We ran rev-vdW-DF2 on the reaction MoO2Br2* → MoOBr2* + O* on Mo(110) precovered with 3.6 C2H5 per nm² (1.12 nm² cell) (remark: the layer rearranges into a higher form than its reference, and a lower one may exist) and found that its Mo–O distance in the transition state, breaking bond is 2.72 angstrom, its TS imaginary mode frequency with a frozen slab (absolute value) is 63 cm⁻¹ and its net adsorbate charge at the transition state from Bader analysis is -2.23 e.